compound  symmetry  system  theory  E_form [eV]
Y₈GeAs₄S₃  R-3m  neutral Y-site vacancy (VY) (next to 3 As, 1 Ge and 2 S), 32-atom host supercell, chemical potentials taken from the elemental phases  r2SCAN  4.38